Calculated properties

At the GGA-PBEsol level, Ba3Fe2PbS9 [No. 164] shows an E_f of -0.94 eV/atom.

According to MACE-MPA-0 (machine-learned potential), ordered HgS0.6Te0.4 [No. 119] has an E_f of -0.14 eV/atom.

According to SCAN, ordered MgTe0.25Se0.75 [No. 221] (remark: doubtful: it includes the strain energy of another functional's geometry) has an E_f of -1.26 eV/atom.

According to PET-OMat-S (machine-learned potential), Pd2Zn3 [No. 164] has an E_f of -0.38 eV/atom.

At the GGA-PBEsol level, Ba2CrNbO5S [No. 107] (remark: not the ground state) shows an E_f of -2.44 eV/atom.

At the PET-OMAD-S (machine-learned potential) level, wurtzite HgTe [P63mc] shows an E_f of -0.13 eV/atom. In the lab, HgTe (cubic, F-43m) shows a formation enthalpy of -32.2 kJ/mol, or -0.167 eV/atom (298 K).

According to r²SCAN+SOC, C4HfNb2Ta [No. 10] has an E_f of -0.83 eV/atom.

According to SevenNet-l3i5 (machine-learned potential), P2Rh2Sr [No. 154] has an E_f of -1.04 eV/atom.

According to GGA-PBEsol, InBi3Sb4O12 [P1] has an E_f of -1.30 eV/atom.

At the SCAN level, ordered Ti0.75Hf0.25 [No. 38] (remark: doubtful: it includes the strain energy of another functional's geometry) shows an E_f of 0.03 eV/atom.

At the r²SCAN level, Ba2PdSr2 [No. 123] shows an E_f of -0.27 eV/atom.

At the r²SCAN+SOC level, TiNbCAs [P63mc] shows an E_f of -0.96 eV/atom.

At the LDA level, CaFS [No. 12] shows an E_f of -2.98 eV/atom.

At the r²SCAN level, Cd2Hg2S5Zn [No. 160] shows an E_f of -0.60 eV/atom.

According to r²SCAN, MgRh4TiZn2 [No. 123] has an E_f of -0.69 eV/atom.

According to GGA-PBEsol, CsRbK2I4 [P2/m] has an E_f of -1.65 eV/atom.

According to r²SCAN, KLiO6Ta2 [No. 225] has an E_f of -2.85 eV/atom.

According to PET-MAD-S 1.6 (machine-learned potential), V3Zn4 [P6/mmm] has an E_f of 0.16 eV/atom.

At the SOGGA level, Ni6TiZn [No. 65] shows an E_f of -0.25 eV/atom.

According to GGA-PBEsol, Cu3O5Sr2 [No. 65] has an E_f of -1.54 eV/atom.

At the r²SCAN level, W3Mo [Cmmm] shows an E_f of 0.00 eV/atom.

At the GGA-PBEsol level, Al2C4Mo3V3 [No. 156] shows an E_f of -0.33 eV/atom.

At the HSE06 level, Ba2H6Os [No. 225] shows an E_f of -0.64 eV/atom.

According to PET-OMAD-S (machine-learned potential), Ag3NaSe4Sn [No. 215] has an E_f of -0.19 eV/atom.